{"formula": "beta-CoAl", "case": "point defect Hf_Al, 6.25% Hf-doped", "xc": "MS-PBEl", "density of states N(E) averaged over approximately E_F ± 0.4 eV [states/eV per atom]": 0.528}
{"formula": "W2MoVS8", "sg": "Imm2", "case": "neutral S vacancy (site 2 of 4), 24-atom cell", "xc": "GFN1-xTB (tight binding)", "remark": "doubtful: it relaxed to a cell whose proportions differ from the given one's by over 8%", "density of states N(E) averaged over approximately E_F ± 0.4 eV [states/eV per atom]": 0.572}
{"formula": "TaW2Mo3", "sg": "P4/mmm", "case": "Sn substituting for Ta, 1 in 4", "xc": "r²SCAN", "density of states N(E) averaged over approximately E_F ± 0.4 eV [states/eV per atom]": 0.517}
{"formula": "Pd3Se4", "sg": "R-3m", "case": "point defect v_Se[0] (site 2 of 2), supercell of 28 atoms", "xc": "HSE06", "density of states N(E) averaged over approximately E_F ± 0.4 eV [states/eV per atom]": 0.251}